Calculated properties

Q: What does r²SCAN give for monoclinic In4Sn (C2/m)?
A: The unscreened Drude plasma frequency ħω_p is 9.13 eV, the lowest of the three principal unscreened plasma energies is 8.92 eV, the ħω of the lowest plasmon is 11.47 eV, the −ε′/ε″ (633 nm) is 1.8, the solar energy absorption of an opaque layer is 12 % and the visible transmittance T_vis at a film thickness of 10 nm is 13 %.

Q: What does r²SCAN give for monoclinic Sr2Au2Al (C2/c)?
A: The unscreened Drude plasma frequency ħω_p is 3.64 eV, the lowest of the three principal unscreened plasma energies is 2.85 eV, the ħω of the lowest plasmon is 8.48 eV, the −ε′/ε″ (633 nm) is 0.84, the solar energy absorption of an opaque layer is 32 % and the visible transmittance T_vis at a film thickness of 10 nm is 38 %.

Task: estimate the r²SCAN result for monoclinic Y3Ga4Al7 (C2/m).
Answer: unscreened Drude plasma frequency ħω_p 3.74 eV, lowest of the three principal unscreened plasma energies 3.44 eV, ħω of the lowest plasmon 14.67 eV, −ε′/ε″ (633 nm) 0.14, solar energy absorption of an opaque layer 33 % and visible transmittance T_vis at a film thickness of 10 nm 14 %

Task: estimate the r²SCAN result for Sc2Ir2Ga (Immm).
Answer: unscreened Drude plasma frequency ħω_p 3.87 eV, lowest of the three principal unscreened plasma energies 2.94 eV, ħω of the lowest plasmon 12.28 eV, solar energy absorption of an opaque layer 48 %, visible transmittance T_vis at a film thickness of 10 nm 35 % and width of the photon-energy range with hyperbolic dispersion 0.00 eV

Task: estimate the r²SCAN result for tetragonal Sc2Pt2Au (P4/mbm).
Answer: unscreened Drude plasma frequency ħω_p 4.49 eV, lowest of the three principal unscreened plasma energies 4.09 eV, ħω of the lowest plasmon 11.39 eV, −ε′/ε″ (633 nm) 0.29, solar energy absorption of an opaque layer 40 % and visible transmittance T_vis at a film thickness of 10 nm 31 %

Task: estimate the r²SCAN result for monoclinic ordered AuIn0.5Ga0.5 (C2/m).
Answer: unscreened Drude plasma frequency ħω_p 8.66 eV, lowest of the three principal unscreened plasma energies 8.23 eV, ħω of the lowest plasmon 10.35 eV, −ε′/ε″ (633 nm) 1.5, solar energy absorption of an opaque layer 15 % and visible transmittance T_vis at a film thickness of 10 nm 16 %

Task: estimate the r²SCAN result for Sr2Cu4AlSi (P-3m1).
Answer: unscreened Drude plasma frequency ħω_p 4.84 eV, lowest of the three principal unscreened plasma energies 2.29 eV, ħω of the lowest plasmon 11.77 eV, −ε′/ε″ (633 nm) 0.75, solar energy absorption of an opaque layer 39 % and visible transmittance T_vis at a film thickness of 10 nm 45 %

Task: estimate the r²SCAN result for tetragonal Ti2NiAl (I4/mmm).
Answer: unscreened Drude plasma frequency ħω_p 2.78 eV, lowest of the three principal unscreened plasma energies 1.98 eV, ħω of the lowest plasmon 16.71 eV, solar energy absorption of an opaque layer 44 %, visible transmittance T_vis at a film thickness of 10 nm 23 % and width of the photon-energy range with hyperbolic dispersion 0.00 eV